Computed values

formula & system & functional & remark & thermochemical threshold energy at 0 K [eV] \\
\hline
the gas-phase ion-pair formation e⁻ + InH2(OSiMe3) → InH2⁺ + OSiMe3⁻ + e⁻ & - & B2GP-PLYP-D3(BJ)//ωB97X-D3(BJ) & not checked against measurements & 7.93 \\
the gas-phase ion-pair formation e⁻ + AsCl2(NEtMe) → AsCl(NEtMe)⁺ + Cl⁻ + e⁻ & - & CCSD(T)//ωB97X-D3(BJ) & not checked against measurements & 6.44 \\
reaction NbBr$_{4}$(g) + e⁻ → NbBr$_{3}$⁺(g) + Br(g) + 2e⁻ & - & CCSD(T)//ωB97X-D3(BJ) & not checked against measurements & 11.19 \\
the gas-phase dissociative ionization e⁻ + RuOCl4 → RuCl4 + O⁺ + 2 e⁻ & - & CCSD(T)//ωB97X-D3(BJ) & not checked against measurements; some of this molecule's thresholds have a large triples correction; a ground state's spin is unsure & 16.99 \\
gas-phase dissociative electron attachment e⁻ + BH(NEtMe) → BH + NEtMe⁻ & - & B2GP-PLYP-D3(BJ)//ωB97X-D3(BJ) & not checked against measurements & 4.14 \\
gas-phase dissociative ionization e⁻ + 1,3-C4H6 → C2H3⁺ + C2H3 + 2 e⁻ & parent molecule: 1,3-butadiene & ωB97M-V//ωB97X-D3(BJ) & - & 13.38 \\
reaction Cu(NH$_{3}$)(g) + e⁻ → Cu⁻(g) + NH$_{3}$(g) & - & r2SCAN-D4//ωB97X-D3(BJ) & not checked against measurements & -0.52 \\
the gas-phase dissociative ionization e⁻ + TeO2Cl2 → TeOCl2⁺ + O + 2 e⁻ & - & CCSD(T)//ωB97X-D3(BJ) & not checked against measurements & 12.53 \\
SbBr$_{2}$⁻ + H dissociation channel of electron attachment to an isolated SbHBr$_{2}$ molecule & - & CCSD(T)//ωB97X-D3(BJ) & not checked against measurements; a ground state's spin is unsure & 0.58 \\
gas-phase dissociative electron attachment e⁻ + CH2NMe2 → MeN=CH2 + CH3⁻ & parent molecule: dimethylaminomethyl radical & r2SCAN-D4//ωB97X-D3(BJ) & not checked against measurements & 0.98 \\
gas-phase dissociative ionization e⁻ + SiMe3(acac) → SiMe2(acac)⁺ + CH3 + 2 e⁻ & acac: acetylacetonato & ωB97M-V//ωB97X-D3(BJ) & not checked against measurements & 7.27 \\
gas-phase dissociative electron attachment e⁻ + CH3C≡CH → C2H⁻ + CH3 & parent molecule: propyne & B2GP-PLYP-D3(BJ)//ωB97X-D3(BJ) & not checked against measurements & 2.45 \\
dissociative attachment process e + SF$_{4}$ → F⁻ + SF$_{3}$ in the gas phase & - & B2GP-PLYP-D3(BJ)//ωB97X-D3(BJ) & not checked against measurements & 0.55 \\
MoO(NH$_{2}$) + O⁺ + 2e⁻ channel in the electron ionization of gas-phase MoO$_{2}$(NH$_{2}$) & - & PBE0-D3(BJ)//ωB97X-D3(BJ) & not checked against measurements & 20.20 \\
gas-phase dissociative ionization e⁻ + SiCl2(NEt2) → SiCl(NEt2)⁺ + Cl + 2 e⁻ & - & ωB97M-V//ωB97X-D3(BJ) & not checked against measurements & 10.99 \\
gas-phase dissociative electron attachment e⁻ + Si(CH2SiMe3)F3 → Si(CH2SiMe3)F2 + F⁻ & - & B2GP-PLYP-D3(BJ)//ωB97X-D3(BJ) & not checked against measurements & 3.62 \\
the gas-phase dissociative electron attachment e⁻ + VO(OMe)3 → VO(OMe)2 + OCH3⁻ & - & PBE0-D3(BJ)//ωB97X-D3(BJ) & not checked against measurements & 2.07 \\
gas-phase reaction e + Si(NCO)$_{3}$ → NCO⁺ + Si(NCO)$_{2}$ + 2e & - & r2SCAN-D4//ωB97X-D3(BJ) & not checked against measurements & 15.19 \\
gas-phase dissociative ionization e⁻ + GeF4(NHMe2) → GeF3(NHMe2)⁺ + F + 2 e⁻ & - & ωB97M-V//ωB97X-D3(BJ) & not checked against measurements & 11.79 \\
ScH$_{2}$ + H⁺ + 2e⁻ channel in the electron ionization of gas-phase ScH$_{3}$ & - & ωB97M-V//ωB97X-D3(BJ) & not checked against measurements & 16.44 \\
gas-phase dissociative electron attachment e⁻ + nHexNH2 → CH3CH2CH2CH2CH2CH2NH + H⁻ & parent molecule: hexylamine & B2GP-PLYP-D3(BJ)//ωB97X-D3(BJ) & not checked against measurements & 3.64 \\
dissociative electron attachment to gas-phase W(CO)$_{5}$(NH$_{3}$) producing W(CO)$_{4}$(NH$_{3}$)⁻ and CO & - & ωB97M-V//ωB97X-D3(BJ) & not checked against measurements & 0.54 \\
gas-phase dissociative ionization e⁻ + Mo(NtBu)2Br2 → Mo(NtBu)Br2 + NtBu⁺ (rearranged) + 2 e⁻ & - & B2GP-PLYP-D3(BJ)//ωB97X-D3(BJ) & not checked against measurements; the double hybrid and the other functionals disagree & 11.19 \\
gas-phase reaction e + BCl(OH) → OH⁺ + BCl + 2e & - & ωB97M-V//ωB97X-D3(BJ) & not checked against measurements & 17.50 \\